Computed values

| crystal | case | functional | remark | reaction energy per molecule relative to the uncoated surface and gas-phase molecules (negative = favorable) [eV] | area-normalised energy of reaction between the uncoated substrate and the vapour (negative when exothermic) [eV/nm²] |
|---|---|---|---|---|---|
| bare tetragonal SrTiO3(001), SrO-ended | ordered monolayer of the sulfonic acid C8H18O3S (R-SO3H → RSO3* + H*, R = octyl, H* on a surface anion), 4.95 molecules/nm², 3 per cell | rev-vdW-DF2 | not checked against measurements | -3.04 | -15.1 |